{"compound": "Y₃Fe₄Si₄", "space_group": "I4̄2m", "method": "PBEsol", "density of states within about 0.4 eV of the Fermi energy [states/eV per atom]": 0.860}
{"compound": "La₂Pd₆Sn", "space_group": "P3̄", "system": "neutral lanthanum interstitial, 27-atom cell", "method": "HSE12s", "remark": "doubtful: the average over energy may be far from the value at the Fermi level itself, and can even change the other way", "density of states within about 0.4 eV of the Fermi energy [states/eV per atom]": 0.423}
{"compound": "LaZn₄", "space_group": "Cmcm", "method": "PBEsol", "density of states within about 0.4 eV of the Fermi energy [states/eV per atom]": 0.599}
{"compound": "CaZn₂Ga₃", "space_group": "P6/mmm", "system": "indium on the zinc site, 1 in 12", "method": "LDA", "density of states within about 0.4 eV of the Fermi energy [states/eV per atom]": 0.363}